First-principles data

Formula  Space group  Case  Theory  Mean transverse strain [%]
tetragonal Y<sub>2</sub>Pt<sub>4</sub>ZnGa<sub>3</sub>  P-4m2, no. 115  uniaxial strain ∥ [110]: -3.6%  DFT (r2SCAN)  1.214
CaLa2Zn6  P6/mmm  -1.5% uniaxial strain along [0001]  DFT (r2SCAN)  0.360
Hf2Pt2Co2ZnGa  P-4m2  +2.25% uniaxial strain along [110]  DFT (PBEsol)  -1.345
tetragonal Pd<sub>9</sub>CuSn<sub>2</sub>  P4/mmm, no. 123  uniaxial strain ∥ [110]: +1%  DFT (r2SCAN)  -0.397
ilmenite-type MgGeO3  R-3  -0.5% uniaxial strain along [1-100]  hybrid DFT (HSE06)  0.135
CuAu-type NbIr  -  uniaxial strain ∥ [001]: +1%  DFT (r2SCAN)  -0.328
trigonal CV<sub>2</sub>  P-3m1, no. 164  uniaxial strain ∥ [0001]: +2.4%  DFT (r2SCAN)  -0.391
hexagonal YPt<sub>2</sub>Sn  P6<sub>3</sub>/mmc, no. 194  uniaxial strain ∥ [1-100]: -1.5%  DFT (r2SCAN)  0.547